Calculated properties

Task: estimate the r²SCAN result for NbTa4B6 in Cmmm, no. 65.
Answer: colour parameter L* 78, CIELAB a* (+ red, − green) 0.00, b* value 5 and metric chroma C*ab 5

Task: estimate the r²SCAN result for Co2TiZr in Fm-3m, no. 225.
Answer: colour parameter L* 75, CIELAB a* (+ red, − green) 2, b* value -3 and metric chroma C*ab 3

Task: estimate the r²SCAN result for AlAgMg5 in C2/c, no. 15.
Answer: colour parameter L* 94, CIELAB a* (+ red, − green) 0.00, b* value 0.00 and metric chroma C*ab 0.00

Q: What does r²SCAN give for Pd5AuBi2 in Pmma?
A: The colour parameter L* is 78, the CIELAB a* (+ red, − green) is 1, the b* value is -1 and the metric chroma C*ab is 2.